We ran HSEsol on Sc2SbSe [Pmmn] and found that its density of electronic states g(E) within roughly 0.2 eV on either side of the Fermi level is 0.364 states/eV per atom.
We ran r²SCAN+rVV10 on PbGe$_{14}$Si [P3m1, no. 156] (under 2 GPa pressure) and found that its density of electronic states g(E) within roughly 0.4 eV on either side of the Fermi level is 0.103 states/eV per atom.
When Ir2Ni4Ga2C [P4/mmm] is calculated with MACE-MPA-0 (machine-learned potential), the lowest ω$_{opt}$(Γ) (< 0 if imaginary) is -33.69 cm-1.
When Ti$_2$TaMoC$_3$ [P$\bar{1}$, no. 2] (+1% biaxial strain parallel to (010)) is calculated with r²SCAN+D3(BJ)+SOC, the density of electronic states g(E) within roughly 0.4 eV on either side of the Fermi level is 0.419 states/eV per atom.
When delta-Ni$_2$Al$_3$ is calculated with r2SCAN, the density of electronic states g(E) within roughly 0.2 eV on either side of the Fermi level is 0.234 states/eV per atom, the G$_{VRH}$ is 99.16 GPa, the Hill Young's modulus E$_H$ is 242.4 GPa, the elastic modulus C$_{11}$ is 268.7 GPa, the elastic modulus C$_{12}$ is 86.64 GPa and the elastic modulus C$_{13}$ is 72.20 GPa. In the lab, it shows a Young's modulus of 224 GPa.
When Au4Zn2Al [I4/mmm] (+2.4% biaxial strain in the (001) plane) is calculated with r2SCAN, the ε$_{zz}$ (z normal to the (001) plane) is -4.186 %.
When ordered Hf$_{0.75}$Zr$_{0.25}$N [Pm$\bar{3}$m, no. 221] is calculated with r2SCAN, the atomic volume is 11.6 A^3/atom.
We ran HSE06 on NbAuIn [P6$_3$/mmc, no. 194] and found that its elastic modulus C$_{33}$ is 260.1 GPa, its elastic modulus C$_{44}$ is 59.69 GPa, its isotropic Poisson ratio (VRH) is 0.341, its speed of sound (longitudinal, polycrystalline) is 4.341 km/s, its transverse sound velocity v$_t$ of the polycrystalline aggregate is 2.135 km/s and its elastic Debye temperature θ$_D$ is 269.1 K.